Calculated properties

[PBEsol] (110) CaYIr surface (F-43m, no. 216), 7.1-Å-thick slab: surface energy = 1.01 J/m²
[vdW-DF3-opt1] (110) RuIrCuAl surface (P4mm, no. 99), 10.1-Å-thick slab (remark: doubtful: it includes the strain energy of another functional's geometry): surface energy = 2.29 J/m²
[PBEsol] (001) Zr3Zn2O surface (P4_132, no. 213), 5.4-Å-thick slab: surface energy = 1.93 J/m²
[PBEsol+D3(BJ)] (100) α-cristobalite germanium(IV) oxide surface, 10.0-Å-thick slab (remark: doubtful: it includes the strain energy of another functional's geometry): surface energy = 0.54 J/m²
[r2SCAN+SOC] (10-11) Pd6AuIn8 surface (R-3, no. 148), 12.5-Å-thick slab (remark: doubtful: it includes the strain energy of another functional's geometry): surface energy = 1.08 J/m²
[PBEsol] (10-10) Mg2Au4CuSn surface (R-3m, no. 166), 6.6-Å-thick slab: surface energy = 1.00 J/m²
[r2SCAN] In3Al2P5 (C2/m), (010) surface, 5.6 Å film: surface energy = 0.67 J/m²
[HSE06] BaSbAs (P3m1), (11-20) surface, 12.0 Å film (remark: doubtful: it includes the strain energy of another functional's geometry): surface energy = 0.23 J/m²
[MS-B86bl] (100) ordered InP0.25As0.5Sb0.25 surface (I-42m, no. 121), 6.1-Å-thick slab (remark: doubtful: it includes the strain energy of another functional's geometry): surface energy = 0.53 J/m²
[r2SCAN+D3(BJ)-ATM] (100) CaAg2SnS4 surface (I-42m, no. 121), 12.2-Å-thick slab (remark: doubtful: it includes the strain energy of another functional's geometry): surface energy = 0.78 J/m²
[HISS] (010) TiNi2CuAl2 surface (Amm2, no. 38), 8.5-Å-thick slab (remark: doubtful: it includes the strain energy of another functional's geometry): surface energy = 1.58 J/m²
[HSE06] (110) ordered Zr0.8Ti0.2N surface (I4/m, no. 87), 10.0-Å-thick slab (remark: doubtful: it includes the strain energy of another functional's geometry): surface energy = 2.29 J/m²